orthorhombic CsDyCdSe<sub>3</sub>(011) surface in Cmcm / r2SCAN+rVV10 / γ<sub>surf</sub> 0.49 J/m2
orthorhombic Tm<sub>5</sub>In<sub>2</sub>Bi<sub>2</sub> in Cmce / DFT (r2SCAN) (remark: 4f moments left out; the magnetic order is undecided) / highest magnetic moment on any atom 0.09 Bohr magnetons / saturation magnetic polarisation J<sub>s</sub> 0.03 T / magnitude of the spin polarisation P at the Fermi energy 12 % / min(E<sub>non</sub>-FM) − E<sub>FM</sub> 2 meV per magnetic atom